Q: What does r2SCAN+D3(BJ) give for Sn2TeSe6 in C2/m?
A: The average electron effective mass is 0.34 m₀.

Q: What does HSE03 give for NaLiBeGeSe4 in I-4?
A: The average electron effective mass is 0.68 m₀.

Task: estimate the PBEsol result for the copper aluminum gallium oxide Cu4AlGa3O8 in C2/m.
Answer: average electron effective mass 0.51 m₀

Q: What does PBEsol give for NaPSe3 in P-1?
A: The average electron effective mass is 0.63 m₀.

Task: estimate the r2SCAN result for HgZnS2 in Pmc21.
Answer: average electron effective mass 0.12 m₀

Task: estimate the rVV10 result for a nanosheet of HfPt2S3Se3 in Cm (number of layers: 1).
Answer: average electron effective mass 0.82 m₀

Q: What does HSE06 give for Bi2OSF2 in Pmc21 (remark: doubtful)?
A: The average electron effective mass is 0.62 m₀.

Q: What does rVV10 give for a nanosheet of H3CdSI3 in P1 (number of layers: 1)?
A: The average electron effective mass is 0.42 m₀.

Q: What does r2SCAN give for the potassium silver arsenide K3Ag3As2 in R-3m?
A: The average electron effective mass is 0.28 m₀.

Q: What does PBEsol give for the rubidium copper gold oxide Rb4Cu3AuO8 in Cm (remark: doubtful: it relaxed to a cell whose proportions differ from the given one's by over 8%)?
A: The average electron effective mass is 1.52 m₀.

Q: What does SCAN+rVV10 give for a nanosheet of TeSe2 in C2 (3-layer)?
A: The average electron effective mass is 0.44 m₀.

Task: estimate the HSE03 result for Be2SeTe in I-42d (remark: doubtful).
Answer: average electron effective mass 0.33 m₀